{"formula": "HfSc₂B₆", "sg": "P6/mmm, No. 191", "xc": "hybrid DFT (HSE06)", "theoretical band gap [eV]": 0.00}
{"formula": "AuPd₁₄Zr", "sg": "P4/mmm, No. 123", "case": "neutral Au-on-Pd antisite defect (Au_{Pd}) (site 5 of 5), cell size N_atoms = 32", "xc": "DFT (r2SCAN)", "mean outward shift of the defect site's first shell of neighbours [Å]": 0.017, "largest shift of a host atom [Å]": 0.062}
{"formula": "GaIn₃As₄", "sg": "Pm3̄m, No. 221", "xc": "DFT (r2SCAN)", "bulk modulus [GPa]": 75}
{"formula": "MgFe3C", "sg": "Pm-3m", "xc": "DFT (r2SCAN)", "density of states within about 0.4 eV of the Fermi level [states/eV per atom]": 0.814, "spin polarisation near the Fermi level [%]": -59.35, "largest spin moment on one atom [μB]": 2.429}
{"formula": "CrAgTe₂", "sg": "R3̄m, No. 166", "case": "(101̄0) face, thickness t = 3.4 Å", "xc": "PBEsol+DMFT", "largest lasting moment of a d shell in the paramagnet [μB]": 4.199, "largest instantaneous moment of a d shell [μB]": 4.305}
{"formula": "NiSi₂", "sg": "Fm3̄m, No. 225", "case": "Ru-on-Si substitution (Ru_{Si}), 1 of 16 replaced", "xc": "hybrid DFT (HSE06)", "density of states within about 0.4 eV of the Fermi level [states/eV per atom]": 0.273}
{"formula": "NaCrSe2", "sg": "R3m", "case": "Cl substituting for Se (site 2 of 2), 1 in 14", "xc": "DFT (r2SCAN)", "net spin moment of the cell [μB]": 22, "largest spin moment on one atom [μB]": 3.288}
{"formula": "Pd10ZnCuBi2", "sg": "I4/mmm", "xc": "MS1", "theoretical band gap [eV]": 0.00}
{"formula": "Sn₃Ge₄C", "sg": "P3m1, No. 156", "case": "(112̄0) face, thickness t = 4.0 Å", "xc": "WC", "density of states within about 0.2 eV of the Fermi level [states/eV per atom]": 0.495}
{"formula": "WLuBa₂O₆", "sg": "Fm3̄m, No. 225", "case": "(110) face, thickness t = 11.7 Å", "xc": "DFT (r2SCAN)", "mean distance to the nearest neighbour [Å]": 2.125, "distance between the film's outermost nuclei [Å]": 11.19, "shortest distance between two atoms [Å]": 1.795}
{"formula": "Ni₂TaMg", "sg": "P4/mmm, No. 123", "case": "(110) face, thickness t = 8.7 Å", "xc": "DFT (r2SCAN)", "surface energy [J/m²]": 1.76}
{"formula": "Ca3Mg4", "sg": "P63/m", "case": "(0001) surface, 8.2 Å film", "xc": "hybrid DFT (HSE06)", "theoretical band gap [eV]": 0.00}
{"formula": "CaCo4P2", "sg": "P42/mnm", "case": "neutral P vacancy, 28-atom cell, from the pure elements", "xc": "r2SCAN+rVV10", "remark": "doubtful: the cells may be in different spin or electronic states, so their differences needn't come from the stated change", "defect formation energy [eV]": 3.13}
{"formula": "SnBe₂SiAs₄", "sg": "I4̄, No. 82", "xc": "DFT (r2SCAN)", "energy of formation [eV per atom]": -0.27}
{"formula": "Mg2Pb4S3Se3", "sg": "P1", "xc": "GAM", "theoretical widest gap near the Fermi level [eV]": 0.803, "theoretical gap between filled and empty levels [eV]": 0.803}
{"formula": "Zn₂HgCdMg₂Te₆", "sg": "C2, No. 5", "xc": "PET-OMat-S (machine-learned potential)", "shear modulus (Hill average) [GPa]": 15.06, "Young's modulus (Hill average) [GPa]": 39.76, "highest zone-centre vibration of the computed cell [cm⁻¹]": 261.8, "energy of mixing from MgHgZnTe3 and MgCdZnTe3 in the Imm2 structure [meV/atom]": 0.225, "Poisson's ratio (Hill average)": 0.320, "longitudinal speed of sound in a polycrystal [km/s]": 3.308}
{"formula": "Co₂CuTe₄", "sg": "I4₁/amd, No. 141", "case": "Br-on-Te substitution (Br_{Te}), 1 of 16 replaced", "xc": "r2SCAN+SOC", "density of states within about 0.4 eV of the Fermi level [states/eV per atom]": 0.321}
{"formula": "NbGaO₄", "sg": "Pnc2, No. 30", "case": "(010) face, thickness t = 7.0 Å", "xc": "hybrid DFT (HSE06)", "theoretical smallest direct gap [eV]": 4.868}
{"formula": "Bi₂In₆Ti₁₅As", "sg": "Fmmm, No. 69", "xc": "DFT-PBEsol", "volume [Å³ per atom]": 17.8}
{"formula": "Zn₄RhY", "sg": "F4̄3m, No. 216", "xc": "DFT (r2SCAN)", "bulk modulus [GPa]": 117}
{"formula": "AgCaSr", "sg": "C2/m, No. 12", "case": "(001) face, thickness t = 14.5 Å", "xc": "DFT-PBEsol", "work function [eV]": 2.70}
{"formula": "Ni3Sb2As2", "sg": "P21/c", "case": "Ag substituting for Ni (8-fold site), 1 in 12", "xc": "r2SCAN+rVV10", "density of states within about 0.4 eV of the Fermi level [states/eV per atom]": 0.490}
{"formula": "MoW₃S₄Se₂Te₂", "sg": "P3m1, No. 156", "case": "neutral S vacancy defect (v_{S}) (site 4 of 4), 36-atom cell, chemical potentials of the pure elements", "xc": "hybrid DFT (HSE06)", "remark": "doubtful: it includes the strain energy of another functional's geometry", "defect formation energy [eV]": 3.75}
{"formula": "RuO₂", "sg": "C2/m, No. 12", "case": "(100) face, thickness t = 20.7 Å", "xc": "hybrid DFT (HSE06)", "theoretical band gap [eV]": 0.00, "experimental value": "bulk RuO2 (rutile, P42/mnm): band gap = 0 eV (metallic, no gap)"}